compound; space group; theory; result
Cs₄AuH₂Cl; P2/m; r²SCAN+rVV10; "mean Bader basin volume (Cs) 41.1 Å³; mean Bader basin volume (Au) 47.9 Å³; mean Bader basin volume (H) 21.3 Å³; mean Bader basin volume (Cl) 39.1 Å³"
C₁₅H₁₈O₃S₂; Cc; r²SCAN+rVV10; "mean Bader basin volume (C) 9.7 Å³; mean Bader basin volume (H) 6.4 Å³; mean Bader basin volume (O) 19.0 Å³; mean Bader basin volume (S) 16.6 Å³"
Mg4ZnSn3; P4/mmm; DFT (r2SCAN); "mean Bader basin volume (Mg) 7.7 Å³; mean Bader basin volume (Zn) 31.6 Å³; mean Bader basin volume (Sn) 37.9 Å³"
CsBeInI₄; P2₁/m; r²SCAN+rVV10; "mean Bader basin volume (Cs) 40.4 Å³; mean Bader basin volume (Be) 2.6 Å³; mean Bader basin volume (In) 31.1 Å³; mean Bader basin volume (I) 49.7 Å³"
Ca₃Ni₇C₂; R3̄m; DFT (r2SCAN); "mean Bader basin volume (Ca) 12.6 Å³; mean Bader basin volume (Ni) 14.5 Å³; mean Bader basin volume (C) 8.7 Å³"
LiTlPbO₄; Imma; DFT (r2SCAN); "mean Bader basin volume (Li) 3.9 Å³; mean Bader basin volume (Tl) 15.7 Å³; mean Bader basin volume (Pb) 13.9 Å³; mean Bader basin volume (O) 16.7 Å³"
CaYAgSe₃; P2₁/m; DFT (r2SCAN); "mean Bader basin volume (Ag) 19.3 Å³; mean Bader basin volume (Ca) 14.7 Å³; mean Bader basin volume (Y) 15.0 Å³; mean Bader basin volume (Se) 33.6 Å³"
CaYRh₆B₄; Pmmm; DFT (r2SCAN); "mean Bader basin volume (Ca) 12.5 Å³; mean Bader basin volume (Y) 14.2 Å³; mean Bader basin volume (Rh) 16.5 Å³; mean Bader basin volume (B) 7.7 Å³"